DFT results

| formula | case | method | remark | oxygen K-edge XAS onset (0.25 Mb cross-section threshold) [eV] | E_centroid (O K-edge XAS, 528–548 eV) [eV] | O K-edge XAS peak position (1st of 3 peaks) [eV] | energy of the 2nd of 3 peaks in the O K-edge XANES [eV] | hν at O K-edge XAS peak 3 of 3 [eV] |
|---|---|---|---|---|---|---|---|---|
| InGaZnO4 in a low-density amorphous state at 4.75 g/cm³ | O atom (neighbours Ga at 1.83 Å (which has 4 O), Zn at 2.00 Å (4 O), In at 2.08 Å (5 O)), pristine structure from quench run 1, 1 eV line broadening, absolute energy scale set by the measured peak of ZnO | LAK with a full core hole on r2SCAN geometries | such values missed their lab check; a learned potential made the glass | 531.38 | 538.54 | 534.8 | 540.7 | 546.2 |